Calculated properties

- Zr₂Rh₂BiSb [#6]: HSE06 calculated least direct gap 1.42 eV, calculated band gap with spin-orbit coupling 1.34 eV, calculated least direct gap with spin-orbit coupling 1.34 eV
- TlFeBr2F [P4/mmm]: HSE06 calculated least direct gap 2.29 eV, calculated band gap with spin-orbit coupling 1.96 eV